Computed values

Within transition-state theory on rev-vdW-DF2//r2SCAN+rVV10, (dimethylamino)dimethyl(3,3,3-trifluoropropyl)silane adsorbed on clean TiN(100) surface (A = 1.16 nm², P = 10 Pa) (remark: not checked against measurements) is found to have a log10 θ$_{mol}$,eq (fractional, non-reactive) at 250 °C of -6.3. The reaction Hf(NMe2)4 → HfC8H24N4(H)* (in which the surface's O-H bond parts, with what it took from the surface in brackets; Hf(NMe2)4 = tetrakis(dimethylamido)hafnium) at a full inhibitor layer of phenylphosphonic acid (bound by PhPO3H2 + OH* → PC6H5O3* + H* + H2O; 3.3 per nm²), less one molecule per cell, on a-HfO$_2$ (6.7 OH/nm²) (A = 1.19 nm², P = 10 Pa) was studied in transition-state theory on r2SCAN+rVV10 (remark: not checked against measurements; from a constrained structure, not a true saddle; one patch of a glass that a learned potential made; the product can fall back, so it assumes a further step that takes 1 s; the top may be a constrained point on the way into the layer; with estimated vibrations), where its log10 of the net rate per site in s⁻¹ at 150 °C, for this reaction in the absence of competing ones equals -8.0, its log10 of the net rate per site in s⁻¹ at 250 °C, for this reaction in the absence of competing ones equals -10.5 and its log10 of the net rate per site in s⁻¹ at 350 °C, for this reaction in the absence of competing ones equals -12.1. SiH2I2 adsorbed on a full inhibitor layer of butanethiol (bound by BuSH → C4H9S* + ½ H2; 6.1 per nm²) on bare W(110) (1.48 nm² cell, gas at 10 Pa) was studied in transition-state theory on r2SCAN+rVV10 (remark: not checked against measurements; with estimated vibrations), where its log10 θ$_{mol}$,eq (fractional, non-reactive) at 400 °C equals -11.6. Within transition-state theory on rev-vdW-DF2//r2SCAN+rVV10, the reaction MoCl5 → MoCl4* + Cl* at a full inhibitor layer of (dimethylamino)trimethylsilane (bound by SiMe3(NMe2) → SiC3H9* + C2H6N*; 1.1 per nm²), less one molecule per cell, on Ru(0001), with a quarter layer of O in hcp hollows (2×2) (1.76 nm² cell, gas at 10 Pa) (remark: not checked against measurements; an unconfirmed saddle; other bonds change too; with estimated vibrations) is found to have an Arrhenius activation energy of the surface reaction starting from the adsorbed state at 400 °C of 0.39 eV, a log10 k$_{fwd}$ (k$_{fwd}$ in s⁻¹, adsorbed reactant) at 400 °C of 10.3, a common logarithm of the rate coefficient for the reverse process (per second) at 400 °C of 8.0 and a log10 of the site-normalized forward reaction rate in s⁻¹ at 400 °C, treating the reaction as irreversible of 4.1.